1. BaSrO2 (R-3m), -1.5% biaxial strain in the (0001) plane: HSEsol calculated minimum vertical band gap 3.910 eV
2. ZrHfO4 (I-4m2), +3% biaxial strain in the (001) plane, other dimensions held: DFT-PBE calculated minimum vertical band gap 4.037 eV
3. tin dioxide (#20): DFT-r2SCAN calculated minimum vertical band gap 2.757 eV; vs measured: SnO2 (P42/mnm): band gap 3.5 eV (n-type electrode)
4. rhombohedral AgBiSe2 (R-3m), +2.4% uniaxial strain along [11-20]: DFT-PBE (remark: doubtful: the gap is so narrow that the bands may be crossed or inverted) calculated minimum vertical band gap 0.737 eV
5. tin(IV) bromide (#14), under 4 GPa: r²SCAN+D3(BJ) calculated minimum vertical band gap 2.586 eV
6. Lu₂YN₃ (#71): DFT-HSE06 calculated minimum vertical band gap 1.603 eV
7. Cd₄ZnSe₄Te (#160): HSEsol calculated minimum vertical band gap 0.628 eV
8. YInSi₂O₇ (#5): DFT-PBEsol calculated minimum vertical band gap 3.621 eV
9. GeZr₂TiO₈ (#25), at the lattice parameters of HfZr₂TiO₈: DFT (LDA) calculated minimum vertical band gap 1.655 eV
10. SnGeSi2O8 (I-4m2): DFT-HSE06 calculated minimum vertical band gap 3.482 eV
11. SnSiO₄ (#65), +1.5% biaxial strain in (001), no Poisson relaxation: HSE06@PBE calculated minimum vertical band gap 3.297 eV
12. Ba3PbTa2O9 (P-3m1): DFT (LDA) calculated minimum vertical band gap 2.473 eV
13. GeBi₂Sb₂Te₇ (#164), uniaxially strained by +1.5% along [11-20]: rev-vdW-DF2 calculated minimum vertical band gap 0.192 eV
14. InB₂N₃, 2D form, +3% in-plane uniaxial strain perpendicular to the shortest lattice vector: DFT (LDA) calculated minimum vertical band gap 3.214 eV
15. YHF2 (P4/mmm): GW (G₀W₀@LDA) calculated minimum vertical band gap 7.842 eV
16. GaAl₂BN₄ (#187), under 4 GPa: vdW-DF2 calculated minimum vertical band gap 2.373 eV